First-principles data

We ran PET-OMAD-S (machine-learned potential) on MgCd2SeSTe (space group Cm) and found that its mixing enthalpy with respect to Imm2 MgCd2S2Te and Imm2 MgCd2Se2Te is 0.986 meV per atom.